RbAg3Te2 [P-3m1] (+0.8% biaxial strain in the (0001) plane) was studied in r2SCAN+D4, where its strain energy equals 0.339 meV atom⁻¹ and its average in-plane stress (tensile positive) equals 0.189 GPa.
Ba2SSe [R-3m] was studied in r2SCAN (remark: without LO-TO splitting), where its highest-frequency Γ mode without LO–TO splitting equals 190 cm-1.
MnGe4S2Se3 [R3m, no. 160] was studied in PET-OMat-S (machine-learned potential) (remark: not the ground state), where its elastic stiffness c11 equals 59.62 GPa, its elastic stiffness c12 equals 45.11 GPa, its elastic stiffness c13 equals 19.83 GPa, its elastic stiffness c33 equals 33.58 GPa and its elastic stiffness c44 equals -19.57 GPa.
Within revTPSS, Pt2PdTe3Se3 [R3, no. 146] is found to have a computed energy gap of 0.00 eV.
Sc2RhSn [P4/mmm] was studied in PBEsol, where its elastic stiffness c13 equals 85.67 GPa, its elastic stiffness c33 equals 131.3 GPa, its elastic stiffness c44 equals 36.22 GPa, its ħω_p (directional average) equals 4.006 eV, its ħω_p,ab equals 3.819 eV and its unscreened plasma frequency along c equals 4.356 eV.
Within PBEsol, BeZn4Se5 (beryllium zinc selenide) [R3m, no. 160] is found to have a directionally averaged hole effective mass (harmonic mean) of 0.271 mₑ, a VRH shear modulus G of 31.27 GPa, a Hill-averaged Young's modulus of 81.25 GPa, an elastic stiffness c11 of 113.5 GPa and an elastic stiffness c12 of 45.79 GPa.
BaN3Cl [P21/m, no. 11] was studied in PBEsol, where its formation energy per atom equals -1.01 eV per atom.
Within PET-OMat-S (machine-learned potential), ordered MgSe0.25Te0.75 [Cmmm, no. 65] is found to have a volume per atom of 25.2 A^3/atom.
Within PBEsol, intermetallic Ni2AgCuIn2 [P3m1, no. 156] ((11-20)-plane biaxial strain: -3%) is found to have a computed energy gap of 0.00 eV.
MgFeF6 (magnesium iron fluoride) [R-3, no. 148] was studied in SOGGA11, where its magnetization M equals 0.25 μB per atom.
Within r2SCAN, Sn2Se (tin selenide) [P63/mmc, no. 194] is found to have a lowest zone-center optical phonon frequency (negative if imaginary) of -92.05 cm-1.
In4PAsSb2 [Pmm2, no. 25] was studied in r2SCAN, where its a-axis length equals 4.448 Å, its cell parameter along the b axis equals 4.448 Å, its unit-cell parameter c equals 12.52 Å, its mass density equals 5.422 g/cm^3, its ⟨dNN⟩ equals 2.698 Å and its shortest bond length from As to its first coordination sphere equals 2.668 Å.